compound & space group & method & elastic Debye temperature θD [K] \\
\hline
RuCo2Cu2Al5 & Amm2 & SevenNet-l3i5 (machine-learned potential) & 394.9 \\
RuPtRh4Co2Al8 & P2/m & PET-OMat-S (machine-learned potential) & 453.4 \\
CdZn3S3Te & Imm2 & PET-OMat-S (machine-learned potential) & 264.1 \\
In5P2As2Sb & Cm & PBEsol & 245.7 \\